At the HSE06 level, fluorine substituting for oxygen in amorphous InGaZnO4 generated with a cooling rate of 3 K/ps (site average) (remark: a learned potential made the glass; not checked against measurements) shows a ΔE for filling V_O with ½F2 (q = 0 → +1, EF = E_CBM, negative if favorable) of -4.35 eV and a ΔE for filling V_O with ½F2 (q = +2 → +1, EF = E_CBM, negative if favorable) of -4.64 eV.